DFT results

Sr2CO6S (Pm) was studied in r²SCAN, where its ρ equals 3.83 g/cm³ and its cohesive energy Ec equals 5.51 eV per atom. Sr2AlHO3 (I4mm) was studied in r²SCAN, where its ρ equals 4.61 g/cm³, its E_hull (compound itself excluded from the hull) equals 19 meV atom⁻¹ and its cohesive energy Ec equals 5.24 eV per atom. Na2BiSbO6 (R3) was studied in r²SCAN, where its ρ equals 5.76 g/cm³, its E_hull (compound itself excluded from the hull) equals 3 meV atom⁻¹ and its cohesive energy Ec equals 3.93 eV per atom. ScTeBr (Pmmn) was studied in r2SCAN+rVV10, where its ρ equals 4.61 g/cm³, its E_hull (compound itself excluded from the hull) equals 23 meV atom⁻¹ and its cohesive energy Ec equals 4.38 eV per atom.